{"formula": "Cs1 Nb1 O3", "sg": "R3m", "xc": "MACE-MPA-0 (machine-learned potential)", "lowest optical phonon at the zone centre (negative if imaginary) [cm⁻¹]": 144.4}
{"formula": "Co1 Ge1 Ti1", "sg": "P6₃/mmc", "case": "cell parameters taken from MnCoGe", "xc": "PBEsol", "lowest optical phonon at the zone centre (negative if imaginary) [cm⁻¹]": 126.7}